Calculated properties

Q: What does rev-vdW-DF2//PBE0-D3(BJ) give for the gas-phase reaction cyclo[CH2CH2CH2CH2CH2CH2CH2CH2] → cyclo[CH2CH2CH2CH2CH2CH2CH2CH] + H?
A: The reaction enthalpy at 298 K is 384.8 kJ/mol.

Q: What does r2SCAN on HSE06 geometries give for V(B)–V(N) in cubic BN (charge +2, spin 1, about C3v symmetry, nucleus: B with 4 N at 1.52 to 1.58 Å, 1.52 Å from the atom with the most spin, mean of 6 alike) (remark: in a test radical the isotropic part was over 25% off the all-electron value)?
A: The isotropic ¹¹B hyperfine coupling a is -8.71 MHz and the axial ¹¹B hyperfine coupling b (A∥ = a + 2b) is 1.43 MHz.